DFT results

Compound, Symmetry, System, Theory, Result
LiAl3SnSb2, Imm2, carriers: holes, "PBEsol, with HSE06's band energies", "μ_h (best axis, full matrix elements) 660 cm²/(V s); μ_W for holes 150 cm²/(V s); momentum scattering time of holes 120 fs; absolute value of the Seebeck coefficient S at p = 10¹⁸ cm⁻³ (p-type, same model) 350 μV/K; percentage of hole resistivity due to acoustic phonon scattering (rounded to the nearest 5%) 20 %; HSE06 valence-band density-of-states mass 0.38 m0"
RuOsSi4, Cmce, carriers: holes, "PBEsol, with HSE06's band energies", "μ_h (best axis, full matrix elements) 1400 cm²/(V s); p-type weighted mobility μ_p(m_d*/m_0)^(3/2) 120 cm²/(V s); momentum scattering time of holes 160 fs; absolute value of the Seebeck coefficient S at p = 10¹⁸ cm⁻³ (p-type, same model) 240 μV/K; percentage of hole resistivity due to acoustic phonon scattering (rounded to the nearest 5%) 0.00 %; HSE06 valence-band density-of-states mass 0.20 m0"
chalcopyrite CuBTe2, -, carriers: holes, "PBEsol, with HSE06's band energies", "μ_h (best axis, full matrix elements) 4200 cm²/(V s); basal-plane hole mobility (tetragonal, trigonal or hexagonal crystal) 2900 cm²/(V s); mobility of holes in the c direction for tetragonal, trigonal or hexagonal symmetry 4200 cm²/(V s); μ_W for holes 650 cm²/(V s); momentum scattering time of holes 620 fs; absolute value of the Seebeck coefficient S at p = 10¹⁸ cm⁻³ (p-type, same model) 290 μV/K"
Cs4Rb4Au7Br, P-43m, carriers: holes, "PBEsol, with HSE06's band energies", "μ_h (best axis, full matrix elements) 91 cm²/(V s); p-type weighted mobility μ_p(m_d*/m_0)^(3/2) 11 cm²/(V s); momentum scattering time of holes 14 fs; absolute value of the Seebeck coefficient S at p = 10¹⁸ cm⁻³ (p-type, same model) 320 μV/K; percentage of hole resistivity due to acoustic phonon scattering (rounded to the nearest 5%) 0.00 %; HSE06 valence-band density-of-states mass 0.25 m0"
AgScSe2, P-3m1, carriers: holes, "PBEsol, with HSE06's band energies", "μ_h (best axis, full matrix elements) 180 cm²/(V s); basal-plane hole mobility (tetragonal, trigonal or hexagonal crystal) 180 cm²/(V s); mobility of holes in the c direction for tetragonal, trigonal or hexagonal symmetry 100 cm²/(V s); p-type weighted mobility μ_p(m_d*/m_0)^(3/2) 29 cm²/(V s); momentum scattering time of holes 29 fs; absolute value of the Seebeck coefficient S at p = 10¹⁸ cm⁻³ (p-type, same model) 320 μV/K"
boron nitride (BN), P6_3/mmc, carriers: holes, "PBEsol, with HSE06's band energies", "μ_h (best axis, full matrix elements) 150 cm²/(V s); basal-plane hole mobility (tetragonal, trigonal or hexagonal crystal) 150 cm²/(V s); mobility of holes in the c direction for tetragonal, trigonal or hexagonal symmetry 17 cm²/(V s); p-type weighted mobility μ_p(m_d*/m_0)^(3/2) 2100 cm²/(V s); momentum scattering time of holes 99 fs; absolute value of the Seebeck coefficient S at p = 10¹⁸ cm⁻³ (p-type, same model) 700 μV/K"
Ga2Si2As2TeSe, P3m1, carriers: holes, "PBEsol, with HSE06's band energies", "μ_h (best axis, full matrix elements) 260 cm²/(V s); μ_h (basal plane) 260 cm²/(V s); mobility of holes in the c direction for tetragonal, trigonal or hexagonal symmetry 2 cm²/(V s); p-type weighted mobility μ_p(m_d*/m_0)^(3/2) 92 cm²/(V s); momentum scattering time of holes 31 fs; absolute value of the Seebeck coefficient S at p = 10¹⁸ cm⁻³ (p-type, same model) 370 μV/K"
WMoSe2S2, P-6m2, carriers: holes, "PBEsol, with HSE06's band energies", "μ_h (best axis, full matrix elements) 1400 cm²/(V s); μ_h (basal plane) 1400 cm²/(V s); mobility of holes in the c direction for tetragonal, trigonal or hexagonal symmetry 70 cm²/(V s); p-type weighted mobility μ_p(m_d*/m_0)^(3/2) 760 cm²/(V s); momentum scattering time of holes 330 fs; absolute value of the Seebeck coefficient S at p = 10¹⁸ cm⁻³ (p-type, same model) 430 μV/K"